Simulation summary

Formula  Symmetry  System  Functional  Remark  Result
wurtzite AlN  P63mc  Li on Al's site next to Ti on Al's site, charge -2, spin 1/2, about Cs symmetry, nucleus: Ti with 4 N at 1.86 to 2.16 Å, part of the defect and with the most spin  PBEsol on HSE06 geometries  not checked against measurements  CQ(⁴⁷Ti) 26.4 MHz
antiferrodistortive strontium titanium trioxide  -  Re substituting for Ti (Re_Ti), charge +2, spin 1/2, about C1 symmetry, nucleus: Ti with 6 O at 1.89 to 2.01 Å, 3.95 Å from the atom with the most spin  hybrid DFT (HSE06)  not checked against measurements; some of the distortion may be the host's own  CQ(⁴⁷Ti) 9.41 MHz; asymmetry parameter η 0.33
rutile TiO2  P42/mnm  Ir on Ti's site, charge +1, spin 1, about D2h symmetry, nucleus: Ti with 6 O at 1.88 to 2.05 Å, 3.61 Å from the atom with the most spin, mean of 4 alike  hybrid DFT (HSE06)  not checked against measurements  CQ(⁴⁷Ti) -19.0 MHz; asymmetry parameter η 0.13
hafnium(IV) oxide  Pca2_1, No. 29  Ti-C pair (Ti_Hf–C_O), charge -1, spin 1/2, on the O site with 3 Hf at a mean 2.10 Å, about C1 symmetry, nucleus: Ti with 1 C at 1.89 Å and 6 O at 2.07 to 2.38 Å, part of the defect, 1.89 Å from the atom with the most spin  hybrid DFT (HSE06)  not checked against measurements; this charge is never the stable one; the electron may be partly the host's own  CQ(⁴⁷Ti) -52.0 MHz; asymmetry parameter η 0.68
beta-Si3N4  P63/m  Si on N's site next to Ti on Si's site, charge +2, spin 3/2, on the N site with 3 Si at a mean 1.74 Å, about Cs symmetry, nucleus: Ti with 5 N at 2.34 to 2.75 Å and 3 Si at 2.56 to 2.66 Å, part of the defect and with the most spin  PBEsol on HSE06 geometries  not checked against measurements; the ground state is unsure  CQ(⁴⁷Ti) -22.8 MHz